1. rhombohedral magnesium indium telluride (MgIn$_2$Te$_4$) (space group #166): an independent-particle absorption spectrum (r2SCAN, shifted to HSE06+D3's gap) calculated absorption onset offset E$_{onset}$ − E$_g$ 0.44 eV
2. orthorhombic ZnAl$_3$As$_3$S (space group #31), gap: own, wavelength: 589, thickness: 500: r2SCAN calculated absorption onset offset E$_{onset}$ − E$_g$ 0.36 eV, calculated Kane energy at the minimum direct band gap 0.19 eV, real refractive index (589 nm) 3.00, double refraction for 589 nm light 0.035
3. Cs2AuPO4 (space group C2/m), gap: HSE06, wavelength: 589, thickness: 500: an independent-particle absorption spectrum (r2SCAN, shifted to HSE06's gap) calculated absorption onset offset E$_{onset}$ − E$_g$ 0.02 eV, real refractive index (589 nm) 1.83, double refraction for 589 nm light 0.306
4. rhombohedral germanium(II) sulfide (GeS) (space group #166): an independent-particle absorption spectrum (r2SCAN+D4, shifted to HSE06's gap) calculated absorption onset offset E$_{onset}$ − E$_g$ 0.59 eV, double refraction for 589 nm light 0.347, real refractive index (589 nm) 3.94; vs observed: GeS (Pnma): refractive index = 3.267 (at 589 nm)
5. tetragonal KUS$_3$ (space group #140): an independent-particle absorption spectrum (r2SCAN, shifted to HSE06's gap) calculated absorption onset offset E$_{onset}$ − E$_g$ 0.06 eV, double refraction for 589 nm light 0.858, real refractive index (589 nm) 3.64
6. HfSn6S8 (space group Fm-3m): an independent-particle absorption spectrum (r2SCAN, shifted to HSE06's gap) calculated absorption onset offset E$_{onset}$ − E$_g$ 0.14 eV
7. rock-salt rubidium hydride (space group #225): an independent-particle absorption spectrum (r2SCAN, shifted to HSE06's gap) calculated absorption onset offset E$_{onset}$ − E$_g$ 0.00 eV, double refraction for 589 nm light 0.000, real refractive index (589 nm) 1.65
8. orthorhombic Ta$_2$O$_3$Cl$_3$ (space group #65), gap: HSE06, wavelength: 605, thickness: 500: an independent-particle absorption spectrum (r2SCAN, shifted to HSE06's gap) calculated absorption onset offset E$_{onset}$ − E$_g$ 2.59 eV, real refractive index (605 nm) 2.05, double refraction for 605 nm light 0.269
9. monoclinic dilithium oxalate (Li$_2$C$_2$O$_4$) (space group #14), gap: HSE06, wavelength: 589, thickness: 500: an independent-particle absorption spectrum (r2SCAN, shifted to HSE06's gap) calculated absorption onset offset E$_{onset}$ − E$_g$ 0.20 eV, real refractive index (589 nm) 1.66, double refraction for 589 nm light 0.227
10. Zn2TiGeN4 (space group Pc), gap: HSE06, wavelength: 589, thickness: 500: an independent-particle absorption spectrum (r2SCAN, shifted to HSE06's gap) calculated absorption onset offset E$_{onset}$ − E$_g$ 0.30 eV, real refractive index (589 nm) 2.50, double refraction for 589 nm light 0.048
11. orthorhombic LaSb$_3$Te$_7$Se$_2$ (space group #20), gap: HSE06, wavelength: 589, thickness: 50: an independent-particle absorption spectrum (r2SCAN, shifted to HSE06's gap) calculated absorption onset offset E$_{onset}$ − E$_g$ 0.11 eV, real refractive index (589 nm) 4.72, double refraction for 589 nm light 0.882
12. Ag2CdGeTe2Se2 (space group C2): an independent-particle absorption spectrum (r2SCAN, shifted to HSE06's gap) calculated absorption onset offset E$_{onset}$ − E$_g$ 0.05 eV, double refraction for 589 nm light 0.837, real refractive index (589 nm) 3.19